β-ZrF4(100) with one added ZrF4 unit, added Zr atom (originally bonded to 6 F) carrying 2 NH3, 1.54 nm² cell; r2SCAN+rVV10; QTAIM charge of the Zr atom 2.82 e; total Bader charge on the ligands 0.27 e; displacement of the Zr atom toward the vacuum -0.01 Å; shortest bond length between the Zr atom and the surface 2.01 Å; number of remaining Zr–surface bonds 4